{"formula": "bare (111) face of copper", "case": "reaction [C5H4N]* + Hf(MeCp)2Me(OMe) → Me* + [C5H4N]Hf(MeCp)2(OMe)* (Hf(MeCp)2Me(OMe) = methoxo(methyl)bis(methylcyclopentadienyl)hafnium) at a full inhibitor layer of pyridine (bound by pyridine → C5H4N* + ½ H2; 4.7 per nm²), less one molecule per cell,, 1.48 nm² supercell, gas pressure 10 Pa", "xc": "transition-state theory on optB88-vdW//r²SCAN+rVV10", "remark": "not checked against measurements; from a constrained structure, not a true saddle; with estimated vibrations", "Arrhenius parameter E_a for the rate constant from the adsorbed state at 250 °C [eV]": 2.58, "log10 k_fwd (k_fwd in s⁻¹, adsorbed reactant) at 250 °C": -12.1, "log10 of the reactive sticking probability at 250 °C": -20.1}
{"formula": "bare W(110)", "case": "reaction [C4H10O3P]* + Mo(CO)6 → [C4H10O3P]Mo(CO)5* + CO at a full inhibitor layer of butylphosphonic acid (bound by BuPO3H2 → PC4H10O3* + ½ H2; 5.4 per nm²), less one molecule per cell,, 1.48 nm² cell, gas at 10 Pa", "xc": "transition-state theory on optB88-vdW//r²SCAN+rVV10", "remark": "not checked against measurements; a higher saddle may lie on the way; from a constrained structure, not a true saddle; the reference layer relaxed to a lower form; with estimated vibrations", "Arrhenius parameter E_a for the rate constant from the adsorbed state at 250 °C [eV]": 1.68, "log10 k_fwd (k_fwd in s⁻¹, adsorbed reactant) at 250 °C": -6.1, "log10 of the reactive sticking probability at 250 °C": -18.3}
{"formula": "clean Ge(100)-p(2×2) with buckled dimers", "case": "reaction AsH3 → AsH2* + H*, 1.28 nm² supercell, gas pressure 10 Pa", "xc": "transition-state theory on HSE06-D3(BJ)//r²SCAN+rVV10", "remark": "r2SCAN+rVV10 missed its lab check on sticking probabilities; a lower path may exist", "Arrhenius parameter E_a for the rate constant from the adsorbed state at 250 °C [eV]": 0.41, "log10 k_fwd (k_fwd in s⁻¹, adsorbed reactant) at 250 °C": 8.3, "log10(k_−1/s⁻¹) for the reverse step at 250 °C": 2.0, "log₁₀ of the forward reaction rate per surface site (s⁻¹) at 250 °C, back reaction ignored": 4.4}
{"formula": "bare (0001) face of ruthenium", "case": "reaction [C2H3O2]* + TiCl4 → Cl* + [C2H3O2]TiCl3* at a full inhibitor layer of acetic acid (bound by AcOH → C2H3O2* + ½ H2; 7.6 per nm²), 1.57 nm² supercell, gas pressure 10 Pa", "xc": "transition-state theory on r²SCAN+rVV10", "remark": "not checked against measurements; the adsorbed precursor is ionized, so this holds only at about one per cell; with estimated vibrations", "Arrhenius parameter E_a for the rate constant from the adsorbed state at 250 °C [eV]": 1.85, "log10 of the attempt frequency for reaction from the adsorbed state in s⁻¹ at 250 °C": 11.7, "log10 k_fwd (k_fwd in s⁻¹, adsorbed reactant) at 250 °C": -6.1}
{"formula": "AlN(0001), with NH2 on three in four of the top Al atoms and NH3 on the rest", "case": "reaction Ru(dmbd)(CO)3 → Ru(dmbd)(CO)2* + CO (Ru(dmbd)(CO)3 = tricarbonyl(2,3-dimethylbutadiene)ruthenium), 1.00 nm² cell, gas at 10 Pa", "xc": "transition-state theory on r²SCAN+rVV10", "remark": "this method missed its lab check on sticking probabilities; a lower path may exist; the polar slab has an unscreened field; the saddle may be that of another motion", "Arrhenius parameter E_a for the rate constant from the adsorbed state at 250 °C [eV]": 1.88, "log10 of the attempt frequency for reaction from the adsorbed state in s⁻¹ at 250 °C": 14.2, "log10 k_fwd (k_fwd in s⁻¹, adsorbed reactant) at 250 °C": -3.9, "log10(k_−1/s⁻¹) for the reverse step at 250 °C": 6.8, "log10 of the reactive sticking probability at 250 °C": -16.4}
{"formula": "amorphous WO₃ with 4.1 OH/nm² (model of the native oxide on W)", "case": "reaction Ru(tmm)(CO)3 → Ru(tmm)(CO)2* + CO (Ru(tmm)(CO)3 = tricarbonyl(trimethylenemethane)ruthenium) at a full inhibitor layer of (dimethylamino)trimethylsilane (bound by SiMe3(NMe2) + H* → SiC3H9* + C2H7N; 2.7 per nm²), less one molecule per cell,, 1.46 nm² supercell, gas pressure 10 Pa", "xc": "transition-state theory on HSE06-D3(BJ)//r²SCAN+rVV10", "remark": "not checked against measurements; an unconfirmed saddle; one patch of a glass that a learned potential made; with estimated vibrations", "Arrhenius parameter E_a for the rate constant from the adsorbed state at 250 °C [eV]": 1.75, "log10 k_fwd (k_fwd in s⁻¹, adsorbed reactant) at 250 °C": -3.0, "log10(k_−1/s⁻¹) for the reverse step at 250 °C": 10.1, "log10 of the reactive sticking probability at 250 °C": -13.7}
{"formula": "a-MoO₃ with 4.1 OH/nm² (Mo native oxide model)", "case": "reaction C6H6N* + H2O → aniline + OH* at a full inhibitor layer of aniline (bound by aniline + OH* → C6H6N* + H2O; 2.7 per nm²), 1.46 nm² supercell, gas pressure 10 Pa", "xc": "transition-state theory on optB88-vdW//r²SCAN+rVV10", "remark": "r2SCAN+rVV10 missed its lab check on layers' densities and losses; from a constrained structure, not a true saddle; one patch of a glass that a learned potential made; with estimated vibrations", "Arrhenius parameter E_a for the rate constant from the adsorbed state at 250 °C [eV]": 0.68, "log10 k_fwd (k_fwd in s⁻¹, adsorbed reactant) at 250 °C": 8.5, "log10 of the reactive sticking probability at 250 °C": -3.8}
{"formula": "amorphous Si₃N₄ with surface densities of 4.3 NH₂ and 4.3 NH per nm²", "case": "reaction [C5H7O2]* + Hf(MeCp)2Me2 → Me* + [C5H7O2]Hf(MeCp)2Me (Hf(MeCp)2Me2 = dimethylbis(methylcyclopentadienyl)hafnium) at a full inhibitor layer of acetylacetone (enol) (bound by Hacac + NH2* → C5H7O2* + NH3; 3.4 per nm²), 1.16 nm² supercell, gas pressure 10 Pa", "xc": "transition-state theory on rev-vdW-DF2//r²SCAN+rVV10", "remark": "not checked against measurements; from a constrained structure, not a true saddle; its edge-sharing tetrahedra may be unusually reactive; one patch of a glass that a learned potential made; the slab has a lower form; with estimated vibrations", "Arrhenius parameter E_a for the rate constant from the adsorbed state at 250 °C [eV]": 4.34, "log10 k_fwd (k_fwd in s⁻¹, adsorbed reactant) at 250 °C": -30.5, "log10 of the reactive sticking probability at 250 °C": -43.4}
{"formula": "pristine TiN(100)", "case": "reaction [C2H3O2]* + MoF6 → F* + [C2H3O2]MoF5* at a full inhibitor layer of acetic acid (bound by AcOH → C2H3O2* + ½ H2; 5.6 per nm²), less one molecule per cell,, 1.78 nm² supercell, gas pressure 10 Pa", "xc": "transition-state theory on rev-vdW-DF2//r²SCAN+rVV10", "remark": "not checked against measurements; with estimated vibrations", "Arrhenius parameter E_a for the rate constant from the adsorbed state at 400 °C [eV]": 2.01, "log10 k_fwd (k_fwd in s⁻¹, adsorbed reactant) at 400 °C": -1.8, "log₁₀ of the forward reaction rate per surface site (s⁻¹) at 400 °C, back reaction ignored": -1.8}
{"formula": "amorphous Al₂O₃ surface with an OH density of 7.2 nm⁻²", "case": "reaction O-H* + HfCl4 → O-HfCl3* + HCl at a full inhibitor layer of bis(dimethylamino)dimethylsilane (bound by SiMe2(NMe2)2 + H* → SiC4H12N* + C2H7N; 1.8 per nm²), less one molecule per cell,, 1.11 nm² supercell, gas pressure 10 Pa", "xc": "transition-state theory on r²SCAN+rVV10", "remark": "not checked against measurements; one patch of a glass that a learned potential made; the slab has a lower form; with estimated vibrations", "Arrhenius parameter E_a for the rate constant from the adsorbed state at 250 °C [eV]": 0.99, "log10 of the attempt frequency for reaction from the adsorbed state in s⁻¹ at 250 °C": 13.1, "log10 k_fwd (k_fwd in s⁻¹, adsorbed reactant) at 250 °C": 3.6, "log10(k_−1/s⁻¹) for the reverse step at 250 °C": 11.8, "Arrhenius-form activation energy for release of the gaseous product from the surface at 250 °C [eV]": 0.21, "log10 of the attempt frequency for desorption of the volatile product in s⁻¹ at 250 °C": 14.5}
{"formula": "amorphous HfO2 with 6.7 OH per nm², carrying the product of O-H* + RuO4 → O-RuO3(OH)*", "case": "reaction RuO3(OH)* + H2 → (RuO3(OH)·H2)* (with its H-H bond parted), 1.19 nm² supercell, gas pressure 10 Pa", "xc": "transition-state theory on HSE06-D3(BJ)//r²SCAN+rVV10", "remark": "not checked against measurements; one patch of a glass that a learned potential made", "Arrhenius parameter E_a for the rate constant from the adsorbed state at 250 °C [eV]": 0.09, "log10 k_fwd (k_fwd in s⁻¹, adsorbed reactant) at 250 °C": 9.9, "log10(k_−1/s⁻¹) for the reverse step at 250 °C": -27.8, "log10 of the reactive sticking probability at 250 °C": -2.2}
{"formula": "amorphous SiO2 with 4.1 OH per nm²", "case": "reaction [C2H2N3]* + HfCp(NMe2)3 → NMe2* + [C2H2N3]Hf(C5H5)(NMe2)2 (HfCp(NMe2)3 = (cyclopentadienyl)tris(dimethylamido)hafnium) at a full inhibitor layer of 1,2,4-triazole (bound by triazole + OH* → C2H2N3* + H2O; 3.4 per nm²), 1.45 nm² cell, gas at 10 Pa", "xc": "transition-state theory on ωB97M-V//r²SCAN+rVV10", "remark": "not checked against measurements; a higher saddle may lie on the way; an unconfirmed saddle; one patch of a glass that a learned potential made; the slab has a lower form; with estimated vibrations", "Arrhenius parameter E_a for the rate constant from the adsorbed state at 250 °C [eV]": 0.30, "log10 k_fwd (k_fwd in s⁻¹, adsorbed reactant) at 250 °C": 8.3, "log10 of the reactive sticking probability at 250 °C": -1.9}
{"formula": "hydrogen-terminated silicon (110) surface with one H atom on each topmost Si", "case": "reaction Si-H* + SiCl4 → Si-Cl* + SiHCl3, 1.25 nm² supercell, gas pressure 10 Pa", "xc": "transition-state theory on HSE06-D3(BJ)//r²SCAN+rVV10", "remark": "r2SCAN+rVV10 missed its lab check on sticking probabilities", "Arrhenius parameter E_a for the rate constant from the adsorbed state at 250 °C [eV]": 1.88, "log10 k_fwd (k_fwd in s⁻¹, adsorbed reactant) at 250 °C": -6.2, "log10(k_−1/s⁻¹) for the reverse step at 250 °C": -7.6, "log10 of the reactive sticking probability at 250 °C": -18.9}
{"formula": "amorphous Ta₂O₅ surface with an OH density of 4.7 nm⁻²", "case": "reaction C2H3O2* + H2 → AcOH + H* at a full inhibitor layer of acetic acid (bound by AcOH + OH* → C2H3O2* + H2O; 3.9 per nm²), 1.27 nm² supercell, gas pressure 10 Pa", "xc": "transition-state theory on r²SCAN+rVV10", "remark": "this method missed its lab check on layers' densities and losses; one patch of a glass that a learned potential made; the reference surface relaxed to a lower form; the slab has a lower form", "Arrhenius parameter E_a for the rate constant from the adsorbed state at 250 °C [eV]": 0.78, "log10 of the attempt frequency for reaction from the adsorbed state in s⁻¹ at 250 °C": 9.8, "log10 k_fwd (k_fwd in s⁻¹, adsorbed reactant) at 250 °C": 2.3, "Arrhenius-form activation energy for release of the gaseous product from the surface at 250 °C [eV]": 1.16, "log10 of the attempt frequency for desorption of the volatile product in s⁻¹ at 250 °C": 17.9, "log10 of the desorption rate constant of the gaseous product in s⁻¹ at 250 °C": 6.7}
{"formula": "bare Mo(110)", "case": "reaction SiH3(NiPr2) → SiH2(NiPr2)* + H* (SiH3(NiPr2) = (diisopropylamino)silane) at a full inhibitor layer of aniline (bound by aniline → C6H6N* + ½ H2; 2.6 per nm²), less one molecule per cell,, 1.54 nm² cell, gas at 10 Pa", "xc": "transition-state theory on rev-vdW-DF2//r²SCAN+rVV10", "remark": "not checked against measurements; from a constrained structure, not a true saddle; the true top may be higher; with estimated vibrations", "Arrhenius parameter E_a for the rate constant from the adsorbed state at 250 °C [eV]": 0.25, "log10 k_fwd (k_fwd in s⁻¹, adsorbed reactant) at 250 °C": 10.6, "log10 of the reactive sticking probability at 250 °C": 0.0}
{"formula": "bare (111) face of platinum", "case": "reaction Ru(tmm)(CO)3 → C7H5O3Ru* + H* (by C-H scission; Ru(tmm)(CO)3 = tricarbonyl(trimethylenemethane)ruthenium), 1.07 nm² supercell, gas pressure 10 Pa", "xc": "transition-state theory on optB88-vdW//r²SCAN+rVV10", "remark": "r2SCAN+rVV10 missed its lab check on sticking probabilities; its electronic state is in doubt; the adsorbed molecule has a nearly broken bond; with estimated vibrations", "Arrhenius parameter E_a for the rate constant from the adsorbed state at 250 °C [eV]": 1.07, "log10 k_fwd (k_fwd in s⁻¹, adsorbed reactant) at 250 °C": 3.1}
{"formula": "bare C54-TiSi2(001)", "case": "reaction [C6H6N]* + MoCl5 → Cl* + [C6H6N]MoCl4 at a full inhibitor layer of aniline (bound by aniline → C6H6N* + H*; 4.5 per nm²), 1.57 nm² cell, gas at 10 Pa", "xc": "transition-state theory on rev-vdW-DF2//r²SCAN+rVV10", "remark": "not checked against measurements; from a constrained structure, not a true saddle; the adsorbed precursor is ionized, so this holds only at about one per cell; the slab has a lower form; with estimated vibrations", "Arrhenius parameter E_a for the rate constant from the adsorbed state at 400 °C [eV]": 2.11, "log10 k_fwd (k_fwd in s⁻¹, adsorbed reactant) at 400 °C": -3.2}
{"formula": "Cu₂O(100) with bridging OH at an areal density of 5.6/nm², standing in for copper's native oxide", "case": "reaction O-H* + MoCl5 → O-MoCl4* + HCl at a full inhibitor layer of (dimethylamino)trimethylsilane (bound by SiMe3(NMe2) + H* → SiC3H9* + C2H7N; 2.8 per nm²), less one molecule per cell,, 1.43 nm² supercell, gas pressure 10 Pa", "xc": "transition-state theory on optB88-vdW//r²SCAN+rVV10", "remark": "not checked against measurements; with estimated vibrations", "Arrhenius parameter E_a for the rate constant from the adsorbed state at 400 °C [eV]": 0.82, "log10 k_fwd (k_fwd in s⁻¹, adsorbed reactant) at 400 °C": 6.8, "log10(k_−1/s⁻¹) for the reverse step at 400 °C": 8.9, "log10 of the reactive sticking probability at 400 °C": 0.0}